First-principles data

SbAsSe3 (P21/c), interstitial H by the study of a defect (r²SCAN+rVV10, against HSE06's band edges) → defect formation energy for a midgap Fermi level, minimized over the allowed atomic chemical potentials 1.23 eV